Calculations on trifluoroacetylacetone (enol) adsorbed on hydroxylated monoclinic ZrO2(-111), with 4.5 bridging OH per nm² (molecular adsorbate, areal density 0.75 nm⁻²) with HSE06-D3//r²SCAN+rVV10 (remark: not checked against measurements; at best metastable, as a reacted form is lower in r2SCAN+rVV10; a bond of the surface opens) yield an E_ads (negative for stable adsorption) of -1.81 eV. With ωB97M-V//r²SCAN+rVV10, we obtain for C2H4 adsorbed on the fluorinated α-Al2O3(0001) surface with a bridging F density of 15.3 nm⁻² (molecular adsorbate, areal density 0.73 nm⁻²) (remark: not checked against measurements) an E_ads (negative for stable adsorption) of -0.19 eV. Calculations on imidazole adsorbed on TiN(111), with a full layer of O in the places of the next N, and H on one O in three (coverage 1.08 per nm², intact) with rev-vdW-DF2 (remark: not checked against measurements; an idealized termination) yield an E_ads (negative for stable adsorption) of -0.76 eV. Calculations on RuOF3* on Ru(0001) with RPBE//rev-vdW-DF2 (remark: the same calculation in rev-vdW-DF2 missed its lab check) yield an adsorption energy (negative values indicate binding) of -3.10 eV and a formation energy w.r.t. Ru(s) + HF(g) + H2O(g) + H2(g) of 1.10 eV. With RPBE-D3//r²SCAN+rVV10, we obtain for ZnEt2 adsorbed on fluorinated monoclinic HfO2(001), with 7.6 bridging F per nm² (molecular adsorbate, areal density 0.95 nm⁻²) (remark: not checked against measurements; one of several forms of this termination; the surface is metastable, as it has a lower form) an E_ads (negative for stable adsorption) of -0.74 eV. Calculations on adsorbed HCl on Mo(110) with preadsorbed N at 8.0 atoms/nm² (periodic surface cell of 1.12 square nanometres) with optB88-vdW//rev-vdW-DF2 (remark: the same calculation in rev-vdW-DF2 missed its lab check on clean surfaces; an adsorbed state may be short-lived) yield an adsorption energy (negative values indicate binding) of -0.35 eV. Calculations on NH2 on alpha-cristobalite SiO2(101) bearing 4.9 surface Si-CH3 groups per nm² (molecular adsorbate, areal density 0.61 nm⁻²) with ωB97M-V//r²SCAN+rVV10 (remark: not checked against measurements) yield an E_ads (negative for stable adsorption) of -0.28 eV. With rev-vdW-DF2//r²SCAN+rVV10, we obtain for SO2 adsorbate on NH2/NH-terminated β-Si3N4(0001) (6.0 NH2 nm⁻², 6.0 NH nm⁻²) (molecular adsorbate, areal density 0.67 nm⁻²) (remark: not checked against measurements) an E_ads (negative for stable adsorption) of -0.60 eV. Calculations on CH2CO* on W(110) with rev-vdW-DF2 (remark: this method missed its lab check) yield an adsorption energy (negative values indicate binding) of -2.99 eV and a formation energy relative to CH4(g), H2O(g) and H2(g) of 0.87 eV. Calculations on C₅H₅N on bare Rh(111) (molecular adsorbate, areal density 1.01 nm⁻²) with vdW-DF2 (remark: the same calculation in r2SCAN+rVV10 missed its lab check) yield an E_ads (negative for stable adsorption) of -0.75 eV. With HSE06-D3//r²SCAN+rVV10, we obtain for hexafluoroacetylacetone (enol) adsorbed on bare Si(100), with buckled dimers (p(2×2)) (molecular adsorbate, areal density 0.85 nm⁻²) (remark: the same calculation in r2SCAN+rVV10 missed its lab check) an E_ads (negative for stable adsorption) of -3.09 eV. Calculations on atomic H adsorbed on bare wurtzite ZnO(10-10) (θ = 0.75 nm⁻²) with r²SCAN+rVV10 (remark: not checked against measurements; a self-trapped state could be lower; the gap nearly closes, so it's sensitive to the cell and method) yield an E_ads (negative for stable adsorption) of -2.49 eV and an energy of adsorption from half an isolated H2 molecule of -0.15 eV. Calculations on MoOCl4 adsorbed on the clean anatase TiO2(101) surface (molecular adsorbate, areal density 0.86 nm⁻²) with r²SCAN+rVV10 (remark: not checked against measurements; partly dissociated, with a bond stretched by over 18%; at best metastable, as a reacted form is lower in r2SCAN+rVV10) yield an E_ads (negative for stable adsorption) of -1.63 eV. Calculations on WF6 adsorbed on a free monolayer of WS2 (coverage 0.72 per nm², intact) with RPBE-D3//r²SCAN+rVV10 (remark: not checked against measurements) yield an E_ads (negative for stable adsorption) of -0.32 eV. With HSE06-D3//r²SCAN+rVV10, we obtain for EtSH adsorbed on fluorinated bixbyite Y2O3(111), with 3.1 bridging F per nm² (coverage 0.52 per nm², intact) (remark: not checked against measurements; at best metastable, as a reacted form is lower in r2SCAN+rVV10) an E_ads (negative for stable adsorption) of -1.16 eV. Calculations on an adsorbed Br atom on the Si-terminated tetragonal MoSi2(112) surface precovered with 7.3 Si atoms/nm² (periodic surface cell of 1.24 square nanometres) with rev-vdW-DF2 (remark: this method missed its lab check on clean surfaces; the surface itself rearranges; the layer rearranges into a lower form than its reference; the search may have missed a lower arrangement of the layer) yield an adsorption energy (negative values indicate binding) of -3.09 eV and a ΔE_ads relative to the clean surface (positive = weaker adsorption) of 0.16 eV.